{"compound": "orthorhombic MnCuP", "space_group": "Pnma, no. 62", "method": "r2SCAN", "ΔH_f [eV atom⁻¹]": -0.38}
{"compound": "hexagonal TiPt3", "space_group": "P6_3/mmc, no. 194", "method": "r2SCAN", "ΔH_f [eV atom⁻¹]": -0.91}
{"compound": "triclinic BaGa3SbO5", "space_group": "P1, no. 1", "method": "r2SCAN", "ΔH_f [eV atom⁻¹]": -2.02}
{"compound": "trigonal FeInWO6", "space_group": "P312, no. 149", "method": "r2SCAN+U", "ΔH_f [eV atom⁻¹]": -1.96}
{"compound": "orthorhombic Sr2TiSiO6", "space_group": "P2_12_12_1, no. 19", "method": "r2SCAN+rVV10", "ΔH_f [eV atom⁻¹]": -3.37}
{"compound": "Cs4Mn3(AsF6)F9", "space_group": "P21/m", "method": "r2SCAN+U", "ΔH_f [eV atom⁻¹]": -2.86}
{"compound": "orthorhombic HfZrO4 (HZO)", "space_group": "Cmmm, no. 65", "method": "r2SCAN+rVV10", "ΔH_f [eV atom⁻¹]": -3.77}
{"compound": "GdHBr", "space_group": "R-3m", "method": "r2SCAN+rVV10", "ΔH_f [eV atom⁻¹]": -1.41}
{"compound": "Hf2TiN4", "space_group": "Pnma", "method": "r2SCAN", "ΔH_f [eV atom⁻¹]": -1.76}
{"compound": "monoclinic BaSr5O6", "space_group": "C2/m, no. 12", "method": "r2SCAN", "ΔH_f [eV atom⁻¹]": -2.92}
{"compound": "K3CoFe3O8", "space_group": "P1", "method": "HSE06", "ΔH_f [eV atom⁻¹]": -1.61}
{"compound": "Mg3ScN3", "space_group": "Pmma", "method": "r2SCAN", "ΔH_f [eV atom⁻¹]": -1.14}
{"compound": "cubic FeSc3O6", "space_group": "Ia-3, no. 206", "method": "HSE06", "ΔH_f [eV atom⁻¹]": -3.21}
{"compound": "NiC", "space_group": "R-3m", "method": "r2SCAN+rVV10", "ΔH_f [eV atom⁻¹]": 0.16}
{"compound": "trigonal Ta2Zn4N", "space_group": "P3m1, no. 156", "method": "r2SCAN", "ΔH_f [eV atom⁻¹]": -0.35}
{"compound": "tetragonal Tl2SeS", "space_group": "P4/mbm, no. 127", "method": "HSE06+D3", "ΔH_f [eV atom⁻¹]": -0.31}